Computed values

formula, space group, case, theory, remark, ²⁷Al Fermi contact coupling A_iso [MHz], axial part b of the aluminum-27 hyperfine interaction (A∥ = A_iso + 2b) [MHz]
wurtzite AlN, "P6₃mc, No. 186", "O_N–O_N center, charge -1, spin 1/2, about C1 symmetry, nucleus: Al with 4 N at 1.87 to 1.90 Å, 3.2 Å from the atom with the most spin", PBEsol on HSE06 geometries, this charge is never the stable one; the isotropic part lacks core polarization, 35.8, 1.33
theta-Al2O3, C2/m, "Hf on Al's site next to interstitial H, charge +1, spin 1/2, on the Al site with 6 O at a mean 1.93 Å, about Cs symmetry, nucleus: Al with 6 O at 1.88 to 2.00 Å, 4.75 Å from the atom with the most spin", HSE06, this charge is never the stable one; the isotropic part lacks core polarization, 21.6, 1.23